Computed values

We ran r²SCAN on Ir$_{4}$MgB$_{3}$ (space group Pmmm, #47) and found that its perceptual lightness L* is 69, its CIELAB a* is 3, its b* (CIELAB color) is -3 and its CIE 1976 a,b chroma is 4.

We ran r²SCAN on Pt$_{2}$Ca$_{3}$P$_{3}$ (space group Cmcm, #63) and found that its perceptual lightness L* is 67, its CIELAB a* is -2, its b* (CIELAB color) is -2 and its CIE 1976 a,b chroma is 2.

We ran r²SCAN on CuNbSi (space group I4/mmm, #139) and found that its perceptual lightness L* is 76, its CIELAB a* is -1, its b* (CIELAB color) is 2 and its CIE 1976 a,b chroma is 2.

When AgPd$_{2}$Nb (space group P4/mmm, #123) is calculated with r²SCAN, the perceptual lightness L* is 79, the CIELAB a* is 2, the b* (CIELAB color) is 5 and the CIE 1976 a,b chroma is 5.

We ran r²SCAN on Pt$_{4}$Mg$_{4}$Sr$_{3}$ (space group Immm, #71) and found that its perceptual lightness L* is 78, its CIELAB a* is 4, its b* (CIELAB color) is 7 and its CIE 1976 a,b chroma is 9.

We ran r²SCAN on Ir$_{3}$YB$_{4}$ (space group P6$_{3}$/m, #176) and found that its perceptual lightness L* is 75, its CIELAB a* is -1, its b* (CIELAB color) is -1 and its CIE 1976 a,b chroma is 2.

When Ga$_{4}$AuPt$_{3}$Ca$_{2}$ (space group P$\bar{4}$m2, #115) is calculated with r²SCAN, the perceptual lightness L* is 84, the CIELAB a* is 3, the b* (CIELAB color) is 3 and the CIE 1976 a,b chroma is 4.

We ran r²SCAN on AgCa (space group Cmcm, #63) and found that its perceptual lightness L* is 87, its CIELAB a* is 0.00, its b* (CIELAB color) is 1 and its CIE 1976 a,b chroma is 1.

When Mg2ZrRh (space group I4/mmm) is calculated with r²SCAN, the perceptual lightness L* is 78, the CIELAB a* is 1, the b* (CIELAB color) is 2 and the CIE 1976 a,b chroma is 3.

When AgSn4Se8 (space group R-3m) is calculated with r²SCAN+rVV10, the perceptual lightness L* is 62, the CIELAB a* is -2, the b* (CIELAB color) is -3 and the CIE 1976 a,b chroma is 3.

We ran r²SCAN on dhcp Al (space group P63/mmc) and found that its perceptual lightness L* is 97, its CIELAB a* is 0.00, its b* (CIELAB color) is 0.00 and its CIE 1976 a,b chroma is 0.00.

When Ni$_{4}$Pr$_{3}$Ge$_{4}$ (space group Immm, #71) is calculated with r²SCAN, the perceptual lightness L* is 76, the CIELAB a* is 3, the b* (CIELAB color) is 7 and the CIE 1976 a,b chroma is 8.

We ran r²SCAN on AuLaGe$_{3}$ (space group I4mm, #107) and found that its perceptual lightness L* is 85, its CIELAB a* is 1, its b* (CIELAB color) is 1 and its CIE 1976 a,b chroma is 2.

We ran r²SCAN on NbPt2Cu (space group P4/mmm) and found that its perceptual lightness L* is 82, its CIELAB a* is 2, its b* (CIELAB color) is 4 and its CIE 1976 a,b chroma is 4.

When GaRhNb$_{2}$ (space group Pmmm, #47) is calculated with r²SCAN, the perceptual lightness L* is 80, the CIELAB a* is 2, the b* (CIELAB color) is -1 and the CIE 1976 a,b chroma is 2.

When Sr2SnGe (space group P21/m) is calculated with r²SCAN, the perceptual lightness L* is 72, the CIELAB a* is -1, the b* (CIELAB color) is 0.00 and the CIE 1976 a,b chroma is 1.

We ran r²SCAN on Zn$_{2}$Ag$_{7}$Sr$_{3}$ (space group R$\bar{3}$m, #166) and found that its perceptual lightness L* is 90, its CIELAB a* is -1, its b* (CIELAB color) is 3 and its CIE 1976 a,b chroma is 3.

When RuCr$_{2}$N (space group R3m, #160) is calculated with r²SCAN, the perceptual lightness L* is 83, the CIELAB a* is 0.00, the b* (CIELAB color) is 2 and the CIE 1976 a,b chroma is 2.

We ran r²SCAN on CrVB$_{4}$ (space group P6/mmm, #191) and found that its perceptual lightness L* is 78, its CIELAB a* is 4, its b* (CIELAB color) is 4 and its CIE 1976 a,b chroma is 5.

We ran r²SCAN on Zn$_{3}$Pd$_{2}$Ba$_{3}$ (space group Cmcm, #63) and found that its perceptual lightness L* is 79, its CIELAB a* is -1, its b* (CIELAB color) is 4 and its CIE 1976 a,b chroma is 4.

When Y$_{2}$Sb$_{2}$O (space group C2/m, #12) is calculated with r²SCAN+rVV10, the perceptual lightness L* is 67, the CIELAB a* is -1, the b* (CIELAB color) is -2 and the CIE 1976 a,b chroma is 2.

When Sn$_{2}$Au$_{8}$Ca (space group Immm, #71) is calculated with r²SCAN, the perceptual lightness L* is 87, the CIELAB a* is 0.00, the b* (CIELAB color) is 5 and the CIE 1976 a,b chroma is 5.

We ran r²SCAN on Al$_{3}$Zn$_{4}$AuSr$_{2}$ (space group P$\bar{4}$m2, #115) and found that its perceptual lightness L* is 84, its CIELAB a* is -2, its b* (CIELAB color) is 10 and its CIE 1976 a,b chroma is 11.

We ran r²SCAN on Sc$_{4}$C$_{2}$SbTe (space group P$\bar{6}$m2, #187) and found that its perceptual lightness L* is 72, its CIELAB a* is -5, its b* (CIELAB color) is 7 and its CIE 1976 a,b chroma is 8.

When AlIn$_{2}$Au$_{4}$Ba$_{2}$ (space group I4/mmm, #139) is calculated with r²SCAN, the perceptual lightness L* is 80, the CIELAB a* is 5, the b* (CIELAB color) is 6 and the CIE 1976 a,b chroma is 8.

When Ga$_{2}$Sc$_{4}$S (space group C2/m, #12) is calculated with r²SCAN, the perceptual lightness L* is 75, the CIELAB a* is -2, the b* (CIELAB color) is 9 and the CIE 1976 a,b chroma is 9.

We ran r²SCAN on MnNi6Sn (space group P-6m2) and found that its perceptual lightness L* is 83, its CIELAB a* is 2, its b* (CIELAB color) is 6 and its CIE 1976 a,b chroma is 7.

When In$_{2}$ScY (space group Fm$\bar{3}$m, #225) is calculated with r²SCAN, the perceptual lightness L* is 80, the CIELAB a* is 1, the b* (CIELAB color) is -2 and the CIE 1976 a,b chroma is 2.

We ran r²SCAN on Ga$_{4}$AuIr$_{3}$Sr$_{2}$ (space group P$\bar{4}$m2, #115) and found that its perceptual lightness L* is 80, its CIELAB a* is 3, its b* (CIELAB color) is 0.00 and its CIE 1976 a,b chroma is 3.

We ran r²SCAN on CuAmOSe (space group P4/nmm) and found that its perceptual lightness L* is 56, its CIELAB a* is -1, its b* (CIELAB color) is -9 and its CIE 1976 a,b chroma is 9.

When PdSrBaSi$_{3}$ (space group Fmmm, #69) is calculated with r²SCAN, the perceptual lightness L* is 64, the CIELAB a* is 3, the b* (CIELAB color) is -1 and the CIE 1976 a,b chroma is 3.

When ZnPtSr (space group Pnma, #62) is calculated with r²SCAN, the perceptual lightness L* is 79, the CIELAB a* is -7, the b* (CIELAB color) is 7 and the CIE 1976 a,b chroma is 10.